compound, space group, system, functional, E_f [eV atom⁻¹]
YAg2O4, C2/c, -, r²SCAN, -1.50
Lu2RuO6, P321, -, r²SCAN, -2.54
Ga2PtCoO6, Pnnm, -, HSE, -1.43
V2TiSi, F-43m, -, r²SCAN, -0.44
Sr2Zn2TiN4, Pbcn, -, r²SCAN, -0.88
Hf2GeN4, Pnma, -, r²SCAN, -1.28
In6Si2O7, P-3, -, r²SCAN, -1.74
La2MoO6, R-3, -, r²SCAN, -3.02
AuAgS, P21/m, -, r2SCAN+rVV10, -0.05
RhCo3Si2, P21/m, NM calculation, r²SCAN, -0.37
TaAg2SbO6, Pbca, -, r2SCAN+rVV10, -1.70
LaIBr, R3m, -, r2SCAN+D4, -1.87